compound & symmetry & system & functional & remark & result \\
\hline
NbWMo$_{14}$ & P4/mmm & neutral molybdenum monovacancy (site 5 of 5), 32-atom simulation cell & HSE06 & - & density of states within about 0.4 eV of the Fermi energy 0.441 states/eV per atom \\
Ti$_{7}$Fe$_{6}$ & R$\bar{3}$m & - & SevenNet-0 (machine-learned potential) & - & shear modulus (VRH average) 32.52 GPa; Young's modulus (Voigt–Reuss–Hill average) 89.54 GPa; C11 164.9 GPa; C12 76.28 GPa; C13 102.7 GPa; C33 221.5 GPa \\
In2Ga2TeSe2S & Pm & - & r2SCAN & doubtful: it includes the strain energy of another functional's geometry & E$_{f}$ -0.61 eV per atom \\
LaRuCoB$_{2}$ & I$\bar{4}$m2 & - & MACE-MPA-0 (machine-learned potential) & - & lowest optical phonon frequency at Γ (imaginary shown as negative) 80.81 1/cm \\